Calculated properties

cubic Ba2ZrFeO6 (No. 225); r²SCAN (remark: doubtful: it includes the strain energy of another functional's geometry); heat of formation -2.90 eV per atom